Simulation summary

formula  space group  system  theory  electronic DOS in a window of about ±0.4 eV centered on the Fermi energy [states/eV per atom]
L12 TaIr3  Pm-3m  -  sX-LDA  0.306
ScPt5Pd2  I4/mmm  neutral Sc vacancy, 32-atom cell  SOGGA  1.014
tetragonal K4W2OCl10  I4/mmm  -  PBEsol  0.603
La4SnAsS2  P2/m  Pb substituting for As, 1 in 4  PBEsol  0.446